DFT results

1. V_O–F complex near the a-SiO<sub>2</sub>/a-InGaZnO<sub>4</sub> interface, 0.3 Å into the amorphous SiO2 from interface 1: r2SCAN (remark: one site in one model; a nearby site is lower; a lower state of another sort isn't counted; includes a wider rearrangement of the stack; not checked against measurements) E<sub>b</sub> (positive if bound) vs. interstitial F 3.8 Å into amorphous SiO<sub>2</sub>, E<sub>F</sub> at the valence band maximum of amorphous InGaZnO<sub>4</sub> 3.38 eV